First-principles data

[DD-RSH-CAM] rutile MgF2 (space group P42/mnm, No. 136), W-for-Mg substitution (WMg): nearest-neighbour distance dNN of W (neighbour: F), charge +4 = 1.84 Å, tungsten displacement from the lattice site in the +4 charge state = 0.55 Å, nearest-neighbour distance dNN of W (neighbour: F), charge +3 = 1.83 Å, tungsten displacement from the lattice site in the +3 charge state = 0.01 Å, nearest-neighbour distance dNN of W (neighbour: F), charge +2 = 1.93 Å, tungsten displacement from the lattice site in the +2 charge state = 0.00 Å
[HSE06] α-CaF2, W-for-Ca substitution (WCa): nearest-neighbour distance dNN of W (neighbour: F), charge +4 = 1.89 Å, tungsten displacement from the lattice site in the +4 charge state = 0.03 Å, nearest-neighbour distance dNN of W (neighbour: F), charge +3 = 1.98 Å, tungsten displacement from the lattice site in the +3 charge state = 0.03 Å, nearest-neighbour distance dNN of W (neighbour: F), charge +2 = 2.09 Å, tungsten displacement from the lattice site in the +2 charge state = 0.00 Å
[HSE06] rhombohedral AlF3, W interstitial (W_i) (remark: this charge state isn't settled): nearest-neighbour distance dNN of W (neighbour: F), charge -1 = 2.03 Å, nearest-neighbour distance dNN of W (neighbour: F), charge -2 = 1.96 Å